Computed values

At the r2SCAN+rVV10 level, the Sr-Pd-Ga compound Sr$_2$PdGa (R3m, rhombohedral) shows a C11 of 48.2 GPa, a C12 of 36.1 GPa, a C13 of 12.1 GPa, a C33 of 21.5 GPa, a C44 of 6.2 GPa and a C14 of 2.4 GPa.